First-principles data

Calculations on tricarbonyl(2,3-dimethylbutadiene)ruthenium adsorbed on a full inhibitor layer of butanal (bound by butanal → C4H7O* + ½ H2; 5.6 per nm²), less one molecule per cell, on bare TiN(100) (1.78 nm² cell, gas at 10 Pa) with transition-state theory on r2SCAN+rVV10 (remark: not checked against measurements; its electronic state is in doubt; with estimated vibrations) yield a log10 of the equilibrium fractional coverage by the intact molecule at 250 °C, ignoring reactions of -9.3.
With rev-vdW-DF2, we obtain for the O-transfer step from adsorbed CH3CO to the Ir(111) surface, CH3CO* → CH3C* + O* (remark: this method missed its lab check) a transition-state energy relative to the adsorbed reactant of 1.46 eV.
With r2SCAN, we obtain for a Zn atom (neighbours O at 1.88, 1.98 and 2.04 Å; H at 1.60 Å; nearest metal Zn at 2.79 Å; 1.6 Å from the defect) at an O vacancy holding one H (charge 0; as H on metal; the missing O was bonded to 4 Zn; nearest metals Zn at 1.7 Å, Zn at 2.1 Å, Zn at 2.2 Å, Zn at 2.7 Å and Ga at 3.2 Å) in a-Ga-Zn-O (cation ratio Ga:Zn = 1:5) (remark: not checked against measurements; a learned potential made the glass; it may ionize in a larger cell; the isotropic part lacks core polarization; this form is never the stable one in HSE06) an a_iso(⁶⁷Zn) of 63.6 MHz, a ⁶⁷Zn HFC tensor principal value of least magnitude of 60.5 MHz, an intermediate-magnitude principal value of the ⁶⁷Zn hyperfine tensor of 60.7 MHz and a principal value of A(⁶⁷Zn) with the largest magnitude of 69.7 MHz.
With HSE06, we obtain for Ga_Si–C_O in alpha-quartz SiO2 (space group #154) (charge 0, spin 1/2, about C1 symmetry, nucleus: O with 2 Si at 1.61 Å, 2.8 Å from the atom with the most spin) a PAW-sphere p spin population of the atom of 0.010 electrons.
With r2SCAN with semicore states, we obtain for an O atom (bonded to 3 In and 1 Zn at 2.07 to 2.22 Å) in amorphous oxide with a metal composition of In:Ga:Zn = 5:1:3 (undefected host, quenched structure no. 4) (remark: such values missed their lab check; a learned potential made the glass) a ¹⁷O NMR quadrupolar coupling parameter C_Q of -2.34 MHz.
With harmonic transition-state theory on r2SCAN+rVV10//rev-vdW-DF2, we obtain for the elementary step Co(CO)(NO)* → Co(NO)* + CO* on the Co/Si termination of CoSi(100) in the presence of 15.4 preadsorbed Si atoms/nm² (in-plane cell area 1.17 nm²) (remark: the same calculation in rev-vdW-DF2 missed its lab check on clean surfaces' barriers; the surface itself rearranges; the slab's lower magnetic state isn't used) a 300 °C reverse rate constant per site at unit coverages, log10(k/s⁻¹) of 4.1.
Calculations on an O atom (bonded to 3 In and 1 Zn; 3.81 Å from the defect) at an O vacancy (charge 0; the missing O was bonded to 1 In, 1 Ga and 1 Zn; nearest metals Ga at 1.4 Å, In at 1.8 Å, Zn at 2.4 Å, Zn at 3.2 Å and Zn at 3.3 Å) in amorphous oxide with a metal composition of In:Ga:Zn = 1:1:2 with r2SCAN (remark: not checked against measurements; a learned potential made the glass; with the core hole its sign may differ) yield an initial-state O 1s core-level binding energy shift relative to the O average in the defect-free film of -0.10 eV and an initial-state ΔBE(O 1s) vs. the same atom without the defect of 0.09 eV.
Calculations on the band of the rock of CH3 bonded to Si (the 3rd highest in wavenumber of 3 such; 2 modes per cell) at the reacting site after the step N-H* + SiMe3(NMe2) → N-SiMe3* + HNMe2 on Si(100)-(2×1) with 0.5 ML NH2 and 0.5 ML H (one of each on every dimer, NH2 all on one side of the row) (in-plane cell area of 1.2 nm²) with r2SCAN+rVV10 (remark: the product may have lower forms) yield an intensity-weighted band center in the harmonic approximation of 667 cm-1 and a harmonic band position after H → D exchange of 533 cm-1.
Calculations on Al_As in zincblende AlAs (space group #216) (lowest formation energy configuration for each q) with HSE06 (remark: not checked against measurements) yield an E_f(strained) − E_f(unstrained) for q = +1 at EF = E_VBM, hydrostatic ΔV/V0 = -1.5% of 77 meV, an E_f(strained) − E_f(unstrained) for q = +1 at EF = E_VBM, hydrostatic ΔV/V0 = +1.5% of -76 meV, a change in defect formation energy at -2% biaxial strain in the (001) plane, most favorable orientation, charge state +1, Fermi level at the VBM of 163 meV, a change in defect formation energy at +2% biaxial strain in the (001) plane, most favorable orientation, charge state +1, Fermi level at the VBM of 3 meV, a strain-induced shift in formation energy for the lowest-energy defect orientation, uniaxial stress along [110], -1% strain, q = +1, EF = E_VBM of 85 meV and a strain-induced shift in formation energy for the lowest-energy defect orientation, uniaxial stress along [110], +1% strain, q = +1, EF = E_VBM of 2 meV.
With LAK on r2SCAN geometries, we obtain for a Ga atom (bonded to 4 O at 1.81 to 1.92 Å) in low-density amorphous InGaZnO4 (5.24 g/cm³) (undefected host, quenched structure no. 3) (remark: such values missed their lab check; a learned potential made the glass) a gallium-71 quadrupolar coupling C_Q of 25.8 MHz.
With r2SCAN, we obtain for (O2)_i in a-GaZnO (Ga:Zn = 1:2) (site: beside a void, form at q = 0: triplet O2, metal bonds: none on either O, EC − EF = 0 eV, reference: O2(g)) (remark: a learned potential made the glass; not checked against measurements, and a related check on crystals missed; without dispersion; one site in one model; includes a lasting rearrangement of the glass) an energy of formation for charge state -1 of 0.40 eV.
Calculations on Ga-As bond breaking by OH⁻(aq) in GaAs modeled as a Ga(OH)2(H2O)-AsH2 cluster (2 more waters included explicitly, 1 mol dm⁻³ etchant, proceeds by hydrolysis) with r2SCAN-D4/SMD//B3LYP-D4 (remark: this method missed its lab check; the metal has fewer neighbors than in many solids, so may react far more easily than its film; the metal may hold too few waters; ωB97M-V's barriers on metals are below measured ones) yield an overall free-energy barrier ΔG‡ (25 °C, largest climb from the reactants or any earlier minimum) of 87.9 kJ mol⁻¹ and a log10 of the reaction rate per bond in 1/s from the Eyring equation at 25 °C with 1 M etchant of -2.6.
Calculations on P_O in β-Ga2O3 (space group #12) (lowest formation energy configuration for each q) with HSE06 (remark: not checked against measurements) yield a min eig(Pij), elastic dipole tensor, q = +1, EF − E_VBM = 0 (positive for expansion) of 7.3 eV, a P2 (principal elastic dipole components ordered P1 ≤ P2 ≤ P3, positive = expansive), q = +1, EF = E_VBM of 21.7 eV and a largest elastic dipole eigenvalue at charge +1, Fermi energy at the valence-band maximum (positive if the lattice expands) of 22.7 eV.
With PBEsol, we obtain for randomly placed Ta atoms on Al sites in Al3Ta (space group I4/mmm) (D022 structure, 6.2 per 100 lattice sites, or 8% of the Al sites) a Fermi-level DOS per atom of 0.32 states/(eV atom).
Calculations on a Zn atom (bonded to 5 O; to 4 O without the defect; 3.27 Å from the defect) at interstitial H (charge -1; as a hydroxyl; nearest metals Zn at 2.4 Å, Zn at 2.5 Å, In at 2.5 Å, Zn at 2.5 Å and In at 2.9 Å) in amorphous oxide with a metal composition of In:Ga:Zn = 5:1:6 with r2SCAN (remark: such values missed their lab check; a learned potential made the glass; metals trap two of the electrons, and in HSE06 such forms are almost never as stable as charge +1; includes a lasting rearrangement of the glass) yield a ⁶⁷Zn NMR quadrupolar coupling parameter C_Q of -18.2 MHz and an EFG asymmetry parameter η of 0.68.
Calculations on bilayer α-In2Se3 with AbBcA BaCcB stacking (tetrahedral sides facing away from each other) (under a normal load of 4 GPa, stacking sequence read from the bottom, uppercase = anion) with r2SCAN+rVV10 (remark: not checked against measurements; a layer's own planes slip at some shifts, so it may keep its form only by symmetry) yield an energy of the top of the valence band measured from the vacuum level on the upper side, at 0.42 of the distance from Γ to K of -4.964 eV, a layer-projected weight of the valence band maximum (VBM) on layer 1 from the bottom of 51 %, a layer-projected weight of the valence band maximum (VBM) on layer 2 from the bottom of 49 %, a conduction band minimum at Γ relative to the top vacuum level of -4.233 eV, a CBM weight on layer 1 from the bottom of 48 % and a CBM weight on layer 2 from the bottom of 52 %.
With r2SCAN on HSE06 geometries, we obtain for Al_i in wurtzite AlN (space group #186) (charge 0, spin 1/2, about Cs symmetry, nucleus: Al with 3 N at 1.89 to 1.94 Å and 1 Al at 2.30 Å, with the most spin) (remark: the isotropic part lacks core polarization) an isotropic component of the aluminum-27 hyperfine interaction of 169 MHz and a ²⁷Al anisotropic hyperfine constant b (A∥ = a + 2b) of 15.3 MHz.
Calculations on the silylation channel of the gas-phase BBr3 + SiH4 reaction leading to BBr2SiH3 + HBr with ωB97M-V//ωB97X-D3(BJ) (remark: not checked against measurements) yield a ΔH‡(298 K) relative to separated reactants on the singlet surface of 154.8 kJ mol⁻¹.
With PBEsol, we obtain for an adsorbed Si atom on Si-terminated RhSi(011) (MnP structure) (lowest-energy termination, no surface reconstruction) (remark: not checked against measurements) an effective formation energy at 300 °C relative to the stoichiometric bulk crystal of 0.53 eV.
Calculations on Si–N bond cleavage by aqueous OH⁻ in the silicon nitride cluster model Si(NH2)2F-NH2 (associative pathway, 3 additional explicit waters, etchant concentration 1 mol/L) with ωB97M-V/SMD//B3LYP-D4 (remark: this method missed its lab check; ωB97M-V's Si-N barriers are far below those from measured etch rates) yield an overall free-energy barrier ΔG‡ (25 °C, largest climb from the reactants or any earlier minimum) of 63.8 kJ mol⁻¹, a log10 of the reaction rate per bond in 1/s from the Eyring equation at 25 °C with 1 M etchant of 1.6 and a base-10 logarithm of the second-order rate constant per bond in L/(mol·s) from the Eyring equation at 25 °C and infinite dilution of 1.6.
Calculations on the gas-phase ion-pair formation e⁻ + GeCl2(OtBu) → GeCl2⁻ + OtBu⁺ (rearranged) + e⁻ with r2SCAN-D4//ωB97X-D3(BJ) (remark: not checked against measurements) yield an Eth (thermochemical, 0 K) of 6.20 eV.
Calculations on the reaction HfCpCl3 → C5H4Cl3Hf* + H* (by C-H scission; HfCpCl3 = trichloro(cyclopentadienyl)hafnium) on clean (110) facet of W (supercell area 1.13 nm², p_gas = 10 Pa) with transition-state theory on optB88-vdW//r2SCAN+rVV10 (remark: r2SCAN+rVV10 missed its lab check on sticking probabilities; a lower path may exist; with estimated vibrations) yield a log kb (base 10, backward reaction, s⁻¹) at 250 °C of 2.3 and a log10 of the reaction probability at 250 °C of 0.0.
With ωB97M-V/SMD//B3LYP-D4, we obtain for the aqueous cleavage of the Al-O bond of Al(OH)2(H2O)-OSi(OH)3 (a cluster model of a silicate of Al) by oxalic acid (plus 3 explicit H2O, etchant conc. 1 M, route beginning with attachment of the incoming group to the metal) (remark: this method missed its lab check; the metal has fewer neighbors than in many solids, so may react far more easily than its film; the metal may hold too few waters; ωB97M-V's barriers on metals are below measured ones; forms with a further bridge, which can be much lower, were left out) a gas-phase electronic energy term in the Gibbs free energy barrier ΔG‡ at 25 °C of 147.3 kJ mol⁻¹, a continuum solvation term of the activation Gibbs energy ΔG‡ at 25 °C of -84.5 kJ mol⁻¹, a ΔZPVE term in ΔG‡ (25 °C) of -4.9 kJ mol⁻¹, a thermal enthalpy contribution to the Gibbs free energy of activation at 25 °C of -0.6 kJ mol⁻¹ and an activation entropy term −TΔS‡ at 25 °C of -0.4 kJ mol⁻¹.
Calculations on the gas-phase reaction MoOF4 + cyclo[OSiH2OSiH2OSiH2OSiH2] → MoO(OSiH2OSiH2OSiH2OSiH2F)F3 (second reactant: a molecular model of a siloxane ring of four Si; surface modeled: silica) with PW6B95-D3(BJ)//ωB97X-D3(BJ) (ωB97X-V for some structures) (remark: not checked against measurements) yield a ΔH‡(298 K) relative to separated reactants on the singlet surface of 12.7 kJ mol⁻¹.
With r2SCAN-D4//ωB97X-D3(BJ), we obtain for gaseous Co(EtCp)⁺ (quartet, cation of: (ethylcyclopentadienyl)cobalt) (remark: the doublet is spin-contaminated, so the true gap may differ much) an Eel(doublet) − Eel(quartet) of 0.07 eV.
With r2SCAN + Kubo-Greenwood on PBEsol geometries, we obtain for Ni lattice sites left vacant at random in NiAl (space group #221) (c = 11.8/100 per lattice site, or 24% relative to Ni sites only, static ions, directional average) (remark: not checked against measurements) a residual resistivity ρ0 of 40.4 micro-ohm cm and a ρ_res/c (c = defect concentration) of 3.4 μΩ cm per % of sites.
Calculations on the CF2⁺ + CFI + 2e⁻ fragmentation channel of gas-phase C2F3I under electron impact (parent molecule: trifluoroiodoethylene) with r2SCAN-D4//ωB97X-D3(BJ) yield an Eth (thermochemical, 0 K) of 14.86 eV.
Calculations on the reaction Mo(C6H6)2 → C12H11Mo* + H* (by C-H scission) on bare Mo(110) (1.12 nm² cell, gas at 10 Pa) with transition-state theory on rev-vdW-DF2//r2SCAN+rVV10 (remark: this method missed its lab check on sticking probabilities; crowded by its periodic images) yield a log kb (base 10, backward reaction, s⁻¹) at 250 °C of 3.7.
Calculations on InP (F-43m) with Be on 3.12% of the In sites (6.1×10²⁰ cm⁻³) (periodic array of neutral dopants, at the undoped r2SCAN+rVV10 lattice, no spin-orbit coupling) with LAK on r2SCAN geometries (remark: not checked against measurements) yield an εv − εF of 0.159 eV and a depth of the Fermi level below the CBM of 1.752 eV.
Calculations on a surface Al atom (bonded to 6 Ru and 4 Al, and to Zr of the adsorbate; level with the adsorbate-free surface's top heavy atom) beside intact adsorbed Zr(NMe2)4 on bare RuAl(110) (coverage 1.00 per nm²) with r2SCAN ΔSCF on r2SCAN+rVV10 geometries (remark: its lab check passed, but had no case like this; its calibration, in a metal, may not carry over) yield a binding energy of the Al 2p3/2 photoemission line (zero at the Fermi level, calibrated using one measured line) of 71.80 eV.
Calculations on gaseous Zn(iBu) (name: isobutylzinc) with ωB97M-V//ωB97X-D3(BJ) yield an energy change of the cation on relaxation from the neutral geometry of -0.16 eV and an energy of the optimised anion relative to the vertically formed anion of -0.05 eV.
Calculations on the 180° domain boundary on (11-20) in wurtzite GaN (armchair-type inversion domain boundary, (0001) biaxial strain +4%) with HSE06 on r2SCAN+rVV10 geometries (remark: not checked against measurements) yield a domain wall formation energy (DWE) of 282.1 mJ/m² and a domain-wall migration barrier per unit area of 243.0 mJ/m².